With r2SCAN+U, we obtain for NaCr3O8 (C2/m) a u_rms(O) along a at 298 K of 0.117 Å, a r.m.s. amplitude of vibration of oxygen parallel to the b axis at 298 K of 0.107 Å and an rms displacement of O along c at 298 K of 0.115 Å.